Simulation summary

We ran rev-vdW-DF2 on r²SCAN+rVV10 geometries on single Mo adatom on a free-standing pristine 1T-PtS2 monolayer (remark: the same calculation in r2SCAN+rVV10 missed its lab check) and found that its binding energy at the most stable site, relative to the free atom (positive = bound) is 4.89 eV and its ETS (through-sheet penetration, free atom = 0) is -2.79 eV.
When one Ir atom on free-standing pristine monolayer 1H-MoS2 is calculated with RPBE on r²SCAN+rVV10 geometries (remark: the same calculation in r2SCAN+rVV10 missed its lab check), the binding energy at the most stable site, relative to the free atom (positive = bound) is 2.45 eV and the ETS (through-sheet penetration, free atom = 0) is 1.13 eV.
When single Cs adatom on a free-standing pristine 1T-TiS2 monolayer is calculated with rev-vdW-DF2 on r²SCAN+rVV10 geometries (remark: the same calculation in r2SCAN+rVV10 missed its lab check), the binding energy at the most stable site, relative to the free atom (positive = bound) is 3.40 eV and the ETS (through-sheet penetration, free atom = 0) is 4.12 eV.
We ran RPBE on r²SCAN+rVV10 geometries on single Cr atom on freestanding monolayer h-BN with one N vacancy (remark: the same calculation in r2SCAN+rVV10 missed its lab check) and found that its binding energy at the most stable site, relative to the free atom (positive = bound) is 1.82 eV, its ETS (through-sheet penetration, free atom = 0) is 0.84 eV, its energy relative to an adatom on the pristine sheet at its deepest site is -1.95 eV and its saddle-point energy for permeation through the sheet, relative to an adatom on the pristine sheet is 0.70 eV.
We ran DFT (r2SCAN) on the W-O pair (W on Al's site and interstitial O) in Al (Fm-3m) (108-site supercell, 3.44 Å apart, sharing 2 host neighbours, O beside 4 Al) (remark: not checked against measurements; may not be converged with the k-mesh) and found that its Eb (positive if bound) is 0.012 eV.
We ran r²SCAN+rVV10 on one Mo atom on free-standing monolayer 1H-WS2 with two S vacancies, one in each face and as close as they can be (remark: this method missed its lab check) and found that its binding energy at the most stable site, relative to the free atom (positive = bound) is 3.27 eV, its ETS (through-sheet penetration, free atom = 0) is 0.11 eV, its E_f at the lowest-energy site (μ_Mo = bulk Mo) is 2.72 eV, its energy of the penetration transition state referenced to bulk Mo is 6.10 eV, its energy relative to an adatom on the pristine sheet at its deepest site is -2.46 eV and its saddle-point energy for permeation through the sheet, relative to an adatom on the pristine sheet is 0.92 eV.
When the Mo-O pair (Mo on Al's site and interstitial O) in copper dialuminide (I4/mcm, no. 140) (θ phase structure, 96-site supercell, 3.88 Å apart, sharing no host neighbours, O beside 4 Al) is calculated with RPBE on rescaled r²SCAN geometries (remark: not checked against measurements; the interaction reaches far, so further shells and periodic images may matter), the Eb (positive if bound) is -0.077 eV.
We ran RPBE on r²SCAN+rVV10 geometries on a single Al atom adsorbed on a free-standing 1H-MoS2 monolayer containing one substitutional Re at one Mo site (remark: the same calculation in r2SCAN+rVV10 missed its lab check) and found that its binding energy at the most stable site, relative to the free atom (positive = bound) is 1.36 eV, its ETS (through-sheet penetration, free atom = 0) is 1.60 eV, its energy relative to an adatom on the pristine sheet at its deepest site is -0.37 eV and its saddle-point energy for permeation through the sheet, relative to an adatom on the pristine sheet is 2.59 eV.
We ran PBEsol on rescaled r²SCAN geometries on the Ru-F pair (Ru on Cu's site and F on Cu's site) in Cu (Fm-3m) (108-site supercell, 4.34 Å apart, on lattice sites 4.37 Å apart, sharing 1 host neighbour) (remark: the same calculation in r2SCAN missed its lab check on indium's pairs in Cu and Ag) and found that its Eb (positive if bound) is 0.029 eV.
When one antimony atom on free-standing monolayer 1H-WSe2 with a vacancy of one tungsten and three of its selenium neighbours (cut from the upper face) is calculated with HSE06+rVV10 on r²SCAN+rVV10 geometries (remark: the same calculation in r2SCAN+rVV10 missed its lab check), the binding energy at the most stable site, relative to the free atom (positive = bound) is 3.18 eV, the ETS (through-sheet penetration, free atom = 0) is -1.91 eV, the energy relative to an adatom on the pristine sheet at its deepest site is -2.87 eV and the saddle-point energy for permeation through the sheet, relative to an adatom on the pristine sheet is -1.61 eV.
When Sn (single atom) / free-standing pristine hexagonal SiO2 bilayer is calculated with rev-vdW-DF2 on r²SCAN+rVV10 geometries (remark: the same calculation in r2SCAN+rVV10 missed its lab check), the binding energy at the most stable site, relative to the free atom (positive = bound) is 0.24 eV and the ETS (through-sheet penetration, free atom = 0) is 1.49 eV.
When single Bi adatom on a free-standing pristine 1T-ZrS2 monolayer is calculated with HSE06+rVV10 on r²SCAN+rVV10 geometries (remark: the same calculation in r2SCAN+rVV10 missed its lab check; may not be converged), the binding energy at the most stable site, relative to the free atom (positive = bound) is 0.57 eV and the ETS (through-sheet penetration, free atom = 0) is 2.95 eV.
We ran DFT (r2SCAN) on the Pt-Pt pair (Pt on Ni's site) in NiSi (Pnma) (MnP type structure, 96-site supercell, 2.82 Å apart, on lattice sites 2.69 Å apart, sharing 2 host neighbours) (remark: not checked against measurements) and found that its Eb (positive if bound) is -0.028 eV.
When one Pb atom on free-standing pristine monolayer GaS is calculated with rev-vdW-DF2 on r²SCAN+rVV10 geometries (remark: the same calculation in r2SCAN+rVV10 missed its lab check), the binding energy at the most stable site, relative to the free atom (positive = bound) is 0.81 eV and the ETS (through-sheet penetration, free atom = 0) is 1.90 eV.
When single Pd atom on suspended graphene with one C vacancy and N substituted at all 3 rim sites is calculated with RPBE on r²SCAN+rVV10 geometries (remark: the same calculation in r2SCAN+rVV10 missed its lab check), the binding energy at the most stable site, relative to the free atom (positive = bound) is 1.76 eV, the ETS (through-sheet penetration, free atom = 0) is 1.17 eV, the energy relative to an adatom on the pristine sheet at its deepest site is -1.11 eV and the saddle-point energy for permeation through the sheet, relative to an adatom on the pristine sheet is 1.82 eV.
When one aluminum atom on an unsupported, defect-free monolayer of InSe is calculated with r²SCAN+rVV10 (remark: this method missed its lab check; may not be converged), the binding energy at the most stable site, relative to the free atom (positive = bound) is 1.07 eV, the ETS (through-sheet penetration, free atom = 0) is -0.37 eV, the E_f at the lowest-energy site (μ_Al = bulk Al) is 2.67 eV and the energy of the penetration transition state referenced to bulk Al is 3.36 eV.
We ran RPBE on r²SCAN+rVV10 geometries on single Hf adatom on a free-standing pristine 1T-PtSe2 monolayer (remark: the same calculation in r2SCAN+rVV10 missed its lab check) and found that its binding energy at the most stable site, relative to the free atom (positive = bound) is 6.90 eV.
We ran RPBE on r²SCAN+rVV10 geometries on single Ru atom on suspended single-layer GaS with one V_S in the top face (remark: the same calculation in r2SCAN+rVV10 missed its lab check) and found that its binding energy at the most stable site, relative to the free atom (positive = bound) is 5.98 eV and its energy relative to an adatom on the pristine sheet at its deepest site is -4.81 eV.
When one aluminum atom on an unsupported, defect-free monolayer of GaS is calculated with RPBE on r²SCAN+rVV10 geometries (remark: the same calculation in r2SCAN+rVV10 missed its lab check), the binding energy at the most stable site, relative to the free atom (positive = bound) is 0.59 eV and the ETS (through-sheet penetration, free atom = 0) is 1.05 eV.
We ran rev-vdW-DF2 on r²SCAN+rVV10 geometries on one Co atom adsorbed on 4% biaxially tensile-strained free-standing pristine graphene (remark: the same calculation in r2SCAN+rVV10 missed its lab check) and found that its binding energy at the most stable site, relative to the free atom (positive = bound) is 1.54 eV and its ETS (through-sheet penetration, free atom = 0) is 2.98 eV.
When lone lithium atom on a free-standing one-layer 1T-TiS2 membrane with two S vacancies, one in each face and as near each other as possible is calculated with HSE06+rVV10 on r²SCAN+rVV10 geometries (remark: the same calculation in r2SCAN+rVV10 missed its lab check; the empty opening is metastable), the binding energy at the most stable site, relative to the free atom (positive = bound) is 3.44 eV, the ETS (through-sheet penetration, free atom = 0) is -1.94 eV, the energy relative to an adatom on the pristine sheet at its deepest site is -0.16 eV and the saddle-point energy for permeation through the sheet, relative to an adatom on the pristine sheet is 1.34 eV.
We ran rev-vdW-DF2 on r²SCAN+rVV10 geometries on single Na atom on suspended single-layer GaS with one V_S in the top face (remark: the same calculation in r2SCAN+rVV10 missed its lab check) and found that its binding energy at the most stable site, relative to the free atom (positive = bound) is 1.71 eV, its ETS (through-sheet penetration, free atom = 0) is 1.43 eV, its energy relative to an adatom on the pristine sheet at its deepest site is -0.96 eV and its saddle-point energy for permeation through the sheet, relative to an adatom on the pristine sheet is 2.19 eV.
We ran HSE06+rVV10 on r²SCAN+rVV10 geometries on one Cu adatom on freestanding monolayer h-BN with a single V_B, in-plane lattice expanded by 6% biaxially (remark: the same calculation in r2SCAN+rVV10 missed its lab check) and found that its binding energy at the most stable site, relative to the free atom (positive = bound) is 6.31 eV, its ETS (through-sheet penetration, free atom = 0) is -6.12 eV, its energy relative to an adatom on the pristine sheet at its deepest site is -5.96 eV and its saddle-point energy for permeation through the sheet, relative to an adatom on the pristine sheet is -5.77 eV.
When one Sc adatom on free-standing graphene with a V2(H)4 divacancy, i.e. one H bonded to each of the 4 rim atoms is calculated with RPBE on r²SCAN+rVV10 geometries (remark: the same calculation in r2SCAN+rVV10 missed its lab check), the binding energy at the most stable site, relative to the free atom (positive = bound) is 1.88 eV, the ETS (through-sheet penetration, free atom = 0) is -1.05 eV, the energy relative to an adatom on the pristine sheet at its deepest site is -1.03 eV and the saddle-point energy for permeation through the sheet, relative to an adatom on the pristine sheet is -0.19 eV.